Calculations on YbSbO$_{4}$ [I4$_{1}$/amd] with r2SCAN (remark: 4f levels left out) yield a hole mass (harmonic mean over directions) of 1.728 m_e, a shear modulus (Hill average) of 52.96 GPa, a Young's modulus (Hill average) of 141.9 GPa, an elastic constant C11 of 247.6 GPa and an elastic constant C12 of 67.99 GPa.
With TPSS, we obtain for Zr$_{4}$PdPtNi$_{2}$Si$_{4}$ [Pm] a hole mass (harmonic mean over directions) of 0.829 m_e.
Calculations on HfZr$_{3}$S$_{3}$Se$_{5}$ [Cm] with r²SCAN+D3(BJ) yield a hole mass (harmonic mean over directions) of 0.308 m_e.
Calculations on Y$_{3}$AsS$_{3}$ [Cm] (cell parameters taken from In$_{3}$AsS$_{3}$) with LDA yield a hole mass (harmonic mean over directions) of 1.291 m_e.